DFT results

When the Se(N) defect in GaAl7N8 (gallium aluminum nitride) (Cm, No. 8) (ordered alloy, 4b site with 3 Al and 1 Ga nearest neighbors at an average distance of 1.90 Å, chemical potentials set to those of the pure elements) is calculated with rev-vdW-DF2 with HSE06 band edges (remark: a lower state may be missing; not converged with the cell's size; not checked against measurements), the formation energy with Fermi level in mid gap is 3.84 eV and the most stable charge with Fermi level in mid gap is 1 e. When Li on Cd's site in zinc-blende CdTe (F-43m) (with the pure elements as reservoirs) is calculated with r2SCAN+rVV10 with HSE06 band edges (remark: not checked against measurements), the formation energy with Fermi level in mid gap is -0.50 eV and the most stable charge with Fermi level in mid gap is -1 e. When the W(i) defect in Ga7AlAs8 (gallium aluminum arsenide) (F-43m, No. 216) (ordered structure, atoms exchanged with the bulk elements) is calculated with HSE06 hybrid DFT (remark: a lower state may be missing; a hybrid suits this metal reservoir poorly; not checked against measurements), the formation energy with Fermi level in mid gap is 4.75 eV, the most stable charge with Fermi level in mid gap is 1 e, the formation energy with Fermi level at valence band top (charge +2) is 3.56 eV, the formation energy with Fermi level at valence band top (charge +1) is 4.00 eV and the formation energy with Fermi level at valence band top (charge 0) is 4.92 eV. We ran r2SCAN with HSE06 band edges on the C(As) defect in luzonite Ga3AlAs4 (P-43m, No. 215) (ordered structure, atoms exchanged with the bulk elements) (remark: not checked against measurements) and found that its formation energy with Fermi level in mid gap is 2.24 eV and its most stable charge with Fermi level in mid gap is -1 e. We ran HSE06 hybrid DFT on the Nb(Ge) defect in Ge (each chemical potential set to the energy per atom of the pure element) (remark: an unsure finite-size correction; a hybrid suits this metal reservoir poorly; not checked against measurements) and found that its formation energy with Fermi level in mid gap is 2.60 eV, its most stable charge with Fermi level in mid gap is -1 e, its formation energy with Fermi level at valence band top (charge 0) is 2.81 eV and its formation energy with Fermi level at valence band top (charge -1) is 2.98 eV. We ran HSE06 hybrid DFT on an Ir-for-Bi substitution in orthorhombic SrBi2Ta2O9 (Cmc21) (with the pure elements as reservoirs) (remark: a hybrid suits this metal reservoir poorly; not checked against measurements) and found that its formation energy with Fermi level in mid gap is 3.14 eV, its most stable charge with Fermi level in mid gap is 0.00 e, its formation energy with Fermi level at valence band top (charge +4) is -2.57 eV, its formation energy with Fermi level at valence band top (charge +3) is -1.84 eV, its formation energy with Fermi level at valence band top (charge +1) is 1.30 eV and its formation energy with Fermi level at valence band top (charge 0) is 3.14 eV. When the C(Al) defect in InAl3As4 (indium aluminum arsenide) (P-43m, No. 215) (ordered structure, atoms exchanged with the bulk elements) is calculated with HSE06 hybrid DFT (remark: not checked against measurements), the formation energy with Fermi level in mid gap is 5.70 eV, the most stable charge with Fermi level in mid gap is 1 e, the formation energy with Fermi level at valence band top (charge +1) is 4.62 eV, the formation energy with Fermi level at valence band top (charge 0) is 6.00 eV, the formation energy with Fermi level at valence band top (charge -1) is 7.67 eV and the formation energy with Fermi level at valence band top (charge -2) is 9.67 eV. When interstitial Fe in WO3 (P21/c) (with the pure elements as reservoirs) is calculated with rev-vdW-DF2 with HSE06 band edges (remark: a lower state may be missing; not checked against measurements), the formation energy with Fermi level in mid gap is -3.05 eV and the most stable charge with Fermi level in mid gap is 3 e.